First-principles data

We ran rev-vdW-DF2 on the reaction (MeCp)* → cyclo[C(CH3)CHCCHCH]* + H* on Al-terminated D023-ZrAl3(110) (remark: this method missed its lab check) and found that its forward barrier Ea,fwd, referenced to the adsorbed reactant is 1.25 eV. When the Sc(Ga) defect in zinc-blende GaSb [F-43m, No. 216] (charge 0, atom: Sb with 3 Ga at 2.64 to 2.65 Å and 1 Sc at 2.81 Å, 2.8 Å from the defect) is calculated with PBEsol ΔSCF on r2SCAN geometries (remark: such values missed their lab check, which had only other elements; one k-point can split like atoms by about 0.3 eV), the Sb 3d core-electron binding energy shift (ΔCEBE) relative to the pristine lattice is -0.28 eV. When an O atom (bonded to 1 In and 2 Ga; 2.17 Å from the defect) at an O vacancy (charge +2; the missing O was bonded to 1 In and 3 Ga; nearest metals Ga at 2.2 Å, Ga at 2.3 Å, Ga at 2.3 Å, In at 2.7 Å and Ga at 3.0 Å) in amorphous indium gallium oxide with an atomic In:Ga ratio of 1:1 is calculated with LAK on r2SCAN geometries (remark: such values missed their lab check; a learned potential made the glass), the ¹⁷O quadrupolar coupling constant C_Q is 4.84 MHz. We ran RPBE on Mg on Ge's site in diamond-cubic Ge [Fd-3m] (at the measured lattice, charge -2, Td symmetry) (remark: the cell may be too small) and found that its average Mg–Ge bond length (4 bonds of the defect Mg, 64-site supercell, single k-point) is 2.474 Å.